First-principles data

| Compound | Space group | Case | Theory | Result |
|---|---|---|---|---|
| K2YBiSe2S2 | P2/m, monoclinic | - | DD-PBE0 | calculated bandgap energy 2.94 eV |
| MgSnSe2 | R-3m, rhombohedral | under 2 GPa pressure | DFT (r2SCAN) | lattice constant a 4.016 Å; cell length c 40.06 Å; ρ 5.359 g/cm3; average nearest-neighbor distance 2.825 Å; mean distance between the selenium site and the 6 closest atoms 2.860 Å |